LiZnPO4 (I-4)
functional: DFT-PBEsol
elastic-constant Debye temperature TD: 425.2 K

Lu₃FeSb (Pm3̄m)
functional: DFT-HSE06
volume: 25.0 Å^3/atom

K₃SeH (Pm3̄m)
functional: DFT-HSE06
calculated bandgap energy: 3.85 eV

Ba2CoAgC (P4/mmm), at 1.5 GPa
functional: MACE-MPA-0 (machine-learned potential)
volume: 24.8 Å^3/atom

Ir (I4/mmm)
functional: DFT-r2SCAN
remark: doubtful
mass density: 21.63 g/cc
nearest-neighbor distance averaged over all atoms: 2.653 Å
experiment: Ir (Fm-3m): density 22.5 g/cm³ (given as specific gravity)

Ba₃CaSe₄ (Cmmm)
functional: DFT-HSE06
volume: 34.0 Å^3/atom

CsRbCa2Sb2 (P4mm), on the lattice of CsRbCa2Bi2
functional: DFT-r2SCAN
nearest-neighbor distance averaged over all atoms: 3.462 Å
mean distance between the antimony site and the 4 closest atoms: 3.197 Å

Co₂Zn₂Ge (P3̄m1)
functional: DFT-r2SCAN
bulk resistivity × MFP, c direction: 27.62 10⁻¹⁶ Ω m²

BaIn₂O₂ (I4₁/amd)
functional: DFT-r2SCAN
wavenumber of the lowest-lying optical phonon at the Brillouin zone centre (negative if imaginary): -296.1 cm^-1

TaTiB4 (P6/mmm)
functional: HSEsol+SOC
calculated bandgap energy: 0.00 eV

Ga₂Al₂N₃As (Cmm2)
functional: DFT-r2SCAN
wavenumber of the lowest-lying optical phonon at the Brillouin zone centre (negative if imaginary): 138.7 cm^-1

Pd2Ag2Al (I4/mmm)
functional: r2SCAN+SOC
formation energy per atom: -0.50 eV per atom

TiAgSn (F4̄3m), at the lattice parameters of ScAgSn
functional: DFT-PBEsol
magnetic moment: 0.24 μB per atom

Ti2TaAlC2 (P3m1)
functional: DFT (LDA)
DOS within ~0.4 eV of EF: 0.335 states/eV per atom

Pd₂P (Fm3̄m)
functional: DFT-PBEsol
formation energy per atom: -0.46 eV per atom

CsZn₂BO₃Cl₂ (R32), -1% equibiaxial strain in (0001)
functional: RS-DDH
calculated bandgap energy: 7.68 eV